Computed values

| Formula | System | Theory | Remark | ⁷¹Ga C_Q [MHz] |
|---|---|---|---|---|
| amorphous In-Ga-O with In:Ga = 1:5 | Ga atom (bonded to 4 O; 3.82 Å from the defect) at an O vacancy holding one H (charge +1; as H on metal; the missing O was bonded to 3 Ga; nearest metals Ga at 1.7 Å, Ga at 2.1 Å, Ga at 2.2 Å, Ga at 3.4 Å and Ga at 3.6 Å) | LAK on r2SCAN geometries | such values missed their lab check; a learned potential made the glass; the structure isn't a minimum in HSE06 | 25.1 |
| amorphous Ga-Zn oxide (Ga:Zn = 5:1) | Ga atom (bonded to 4 O; to 5 O without the defect; 3.87 Å from the defect) at an O vacancy (charge +2; the missing O was bonded to 2 Ga and 1 Zn; nearest metals Ga at 1.8 Å, Zn at 2.4 Å, Ga at 2.5 Å, Ga at 3.2 Å and Ga at 3.5 Å) | HSE06 on r2SCAN geometries | such values missed their lab check; a learned potential made the glass; the sign means little, as η is near 1 | -25.9 |
| amorphous Ga2O3 | Ga atom (bonded to 4 O at 1.87 to 1.93 Å), defect-free, quenched sample 6 | r2SCAN with semicore states | such values missed their lab check; a learned potential made the glass | -23.7 |
| In-Ga-Zn oxide (amorphous, 2:3:1 metal atomic ratio) | Ga atom (bonded to 4 O at 1.82 to 1.87 Å), quenched structure 8, no defects | LAK on r2SCAN geometries | such values missed their lab check; a learned potential made the glass | 16.7 |
| amorphous In-Ga-O with In:Ga = 1:2 | Ga atom (bonded to 4 O; to 5 O without the defect; 3.05 Å from the defect) at interstitial H (charge -1; as a hydroxyl; nearest metals In at 2.5 Å, In at 2.5 Å, In at 2.5 Å, Ga at 2.9 Å and Ga at 3.1 Å) | LAK on r2SCAN geometries | such values missed their lab check; a learned potential made the glass; metals trap two of the electrons, and in HSE06 such forms are almost never as stable as charge +1; includes a lasting rearrangement of the glass | 19.5 |
| amorphous Ga-Zn oxide (Ga:Zn = 2:1) | Ga atom (bonded to 4 O; 3.87 Å from the defect) at an O vacancy (charge 0; the missing O was bonded to 3 Ga; nearest metals Ga at 1.4 Å, Ga at 1.6 Å, Ga at 2.0 Å, Zn at 3.4 Å and Ga at 3.5 Å) | LAK on r2SCAN geometries | such values missed their lab check; a learned potential made the glass | 19.7 |
| In-Ga-Zn oxide (amorphous, 1:4:1 metal atomic ratio) | Ga atom (bonded to 4 O; 2.88 Å from the defect) at an O vacancy (charge +2; the missing O was bonded to 2 Ga and 1 Zn; nearest metals Ga at 2.2 Å, Zn at 2.5 Å, Ga at 2.9 Å, Ga at 3.0 Å and Ga at 3.2 Å) | HSE06 on r2SCAN geometries | such values missed their lab check; a learned potential made the glass; includes a lasting rearrangement of the glass | -28.7 |